Calculated properties

Crystal, Space group, System, Functional, Result
SrVHO2, No. 123, transition: Néel, "PBE force theorem, mean field", MFA Néel temperature from force-theorem Jij 414 K
Li2SiS3, No. 65, -, "a learned potential, which relaxed it where DFT didn't", equilibrium volume predicted by a machine-learned interatomic potential 21.34 Å^3/atom; MLIP formation energy of the MLIP-relaxed structure -1.135 eV atom⁻¹; energy above hull (E_hull) from relaxation with only a machine learning interatomic potential 114 meV per atom
Na3YP6O18, No. 149, -, DFT (r2SCAN), density ρ 2.76 g/cm^3; decomposition energy (negative if stable) 34 meV per atom; crystal binding energy relative to isolated atoms 5.34 eV atom⁻¹
Sr2NiO2Cl2, No. 139, -, DFT (r2SCAN), total magnetic moment per atom 0.00 μB/atom